First-principles data

When ZnSn(BO3)2 [No. 148] (element: Sn) is calculated with harmonic phonons in HSE06 (as a correction to r²SCAN's), the HSE06-calculated single-axis √⟨u²⟩ of Sn at T = 0 K is 0.03 Å and the HSE06-calculated single-axis √⟨u²⟩ of Sn at T = 298 K is 0.057 Å.

When Ta2Ru4ZnSn [P4/mmm] (element: Sn) is calculated with harmonic phonons in HSE06 (as a correction to r²SCAN's), the HSE06-calculated single-axis √⟨u²⟩ of Sn at T = 0 K is 0.0295 Å and the HSE06-calculated single-axis √⟨u²⟩ of Sn at T = 298 K is 0.052 Å.